{"compound": "neutral loss of OH on electron ionization of gaseous Pb(OH)4 (products: Pb(OH)3⁺ + OH + 2 e⁻)", "method": "CCSD(T)//ωB97X-D3(BJ)", "remark": "not checked against measurements", "thermochemical threshold Eth(0 K) [eV]": 11.23}
{"compound": "bare NiSi(010), in the setting Pnma, whose b is the shortest axis", "system": "O atom (bonded to H and C, and to Ni of the surface) of intact adsorbed HCOOH, coverage 0.89 per nm²", "method": "r2SCAN ΔSCF on r2SCAN+rVV10 geometries", "remark": "not checked against measurements; the thin slab distorts; the surface is metastable, as it has a lower form", "XPS chemical shift of O 1s vs. O bonded to H and C in the free HCOOH molecule, corrected by adding the adsorbate-free surface's work function [eV]": -3.18, "initial-state part of the O 1s shift (relative to O bonded to H and C in gaseous HCOOH, after adding the adsorbate-free surface's work function) [eV]": 0.08, "final-state (screening) part of the O 1s shift (relative to O bonded to H and C in gaseous HCOOH, after adding the adsorbate-free surface's work function) [eV]": -3.26}